Within DFT (LDA), Hf3TiC3N [Amm2] is found to have a near-Fermi-level density of states (DOS, window half-width ≈ 0.2 eV) of 0.204 states/eV per atom.

Within OFR2, ZnAuSb [P63mc] is found to have a near-Fermi-level density of states (DOS, window half-width ≈ 0.2 eV) of 0.384 states/eV per atom.

TaPd2Au [R-3m] was studied in WC, where its near-Fermi-level density of states (DOS, window half-width ≈ 0.2 eV) equals 0.672 states/eV per atom and its mean magnitude of the group velocity on the Fermi surface equals 5.474 10⁵ m/s.

Within r²SCAN+rVV10, Ta2W6NbMo [Amm2] is found to have a near-Fermi-level density of states (DOS, window half-width ≈ 0.2 eV) of 0.415 states/eV per atom.

Hf2Ga3 [Cmcm] (under uniaxial strain of +1.5% in the [010] direction, other dimensions fixed) was studied in DFT-PBEsol, where its near-Fermi-level density of states (DOS, window half-width ≈ 0.2 eV) equals 0.347 states/eV per atom and its stress along the uniaxial loading direction (positive for tension) equals 3.374 GPa.

Within vdW-DF-cx, RuMo4Ni [P3m1] (at 7.5 GPa) is found to have a near-Fermi-level density of states (DOS, window half-width ≈ 0.2 eV) of 0.951 states/eV per atom.

Within DFT (LDA), Ba3Cu [Cmmm] (on the lattice of Ba3Ni) is found to have a near-Fermi-level density of states (DOS, window half-width ≈ 0.2 eV) of 1.361 states/eV per atom and a mean magnitude of the group velocity on the Fermi surface of 2.204 10⁵ m/s.

Zr4N3O [Cmmm] was studied in DFT-PBEsol, where its near-Fermi-level density of states (DOS, window half-width ≈ 0.2 eV) equals 0.361 states/eV per atom.

Within PBEsol+SOC, Hf2Co2Pt [P4/mbm] is found to have a near-Fermi-level density of states (DOS, window half-width ≈ 0.2 eV) of 0.982 states/eV per atom, a highest spin moment of any atom of 0.404 μB and a highest atom-resolved orbital moment mL in absolute value of 0.020 μB.

ScMnPt4 [F-43m] was studied in r²SCAN+rVV10, where its near-Fermi-level density of states (DOS, window half-width ≈ 0.2 eV) equals 0.564 states/eV per atom, its spin polarization ratio near the Fermi energy equals -33.81 % and its highest spin moment of any atom equals 4.350 μB.

LaRuCrSi2 [I-4m2] was studied in DFT (r2SCAN), where its near-Fermi-level density of states (DOS, window half-width ≈ 0.2 eV) equals 0.437 states/eV per atom, its spin polarization ratio near the Fermi energy equals -1.51 %, its highest spin moment of any atom equals 2.808 μB and its orbital part of the moment on the most strongly magnetic element equals 0.006 μB.

Sn2TiSe3Te3 [Cm] was studied in SCAN, where its near-Fermi-level density of states (DOS, window half-width ≈ 0.2 eV) equals 0.279 states/eV per atom.